Simulation summary

We ran HSE06+D3 on an ultrathin sheet of ZrS$_2$Br$_2$ (C2/m, monoclinic) (1L) and found that its ionization potential is 6.8 eV.
We ran HSE06 on a neutral vacant Zn site (Va$_\text{Zn}$) in SrCa$_2$ZnN (P4/mmm, tetragonal) (30-atom supercell, referenced to the pure elements) (remark: doubtful: it includes the strain energy of another functional's geometry) and found that its E$_{form}$ is 0.4 eV.
We ran vdW-DF3-opt1 on Sc$_2$ZrO (P6$_3$/mmc, hexagonal) and found that its mean density of states in a window of roughly ±0.2 eV centred on E$_F$ is 0.829 states/eV per atom.
We ran r²SCAN on Hf$_2$ZrC$_3$(1 1 0) surface (I4/mmm, tetragonal) (6.9-Å-thick slab) and found that its mean density of states in a window of roughly ±0.2 eV centred on E$_F$ is 0.147 states/eV per atom.
We ran HSE06 on Sr$_8$Sb$_5$Te (I$\bar{4}$, tetragonal) and found that its mean density of states in a window of roughly ±0.4 eV centred on E$_F$ is 0.491 states/eV per atom.
When the (010) surface of GdNbO4 (C2/c) (11.0 Å film) is calculated with HISS, the ionization potential is 8.7 eV.
We ran r²SCAN on As substituting for B in wurtzite BP (P63mc) (1 in 24) and found that its substitution energy E$_{sub}$ is 4.9 eV.
When SrLa$_2$(1 1 0) surface (I4/mmm, tetragonal) (7.9-Å-thick slab) is calculated with AM05, the γ$_{surf}$ is 0.8 J m⁻².